{"compound": "InScO3", "space_group": "R3m", "method": "DFT-r2SCAN", "CBM effective mass [m_e]": 0.31}
{"compound": "K2Li4UO6", "space_group": "No. 164", "method": "PBEsol+U+D3(BJ)", "remark": "doubtful", "CBM effective mass [m_e]": 2.37}
{"compound": "S", "space_group": "No. 154", "system": "at 1.5 GPa", "method": "rev-vdW-DF2", "CBM effective mass [m_e]": 0.50}
{"compound": "NaCaCoH6", "space_group": "F-43m", "system": "on the lattice of NaSrCoH6", "method": "TASK", "CBM effective mass [m_e]": 0.73}
{"compound": "C26H12S8", "space_group": "No. 2", "method": "HSE06+D3(BJ)", "remark": "doubtful", "CBM effective mass [m_e]": 3.01}
{"compound": "LiO2Br", "space_group": "No. 63", "method": "rev-vdW-DF2", "CBM effective mass [m_e]": 1.14}
{"compound": "Li4OBr2", "space_group": "No. 139", "method": "r²SCAN-L", "remark": "doubtful: the cell isn't fully relaxed", "CBM effective mass [m_e]": 0.45}
{"compound": "BaCaSn2O6", "space_group": "No. 123", "method": "DFT (LDA)", "CBM effective mass [m_e]": 0.17}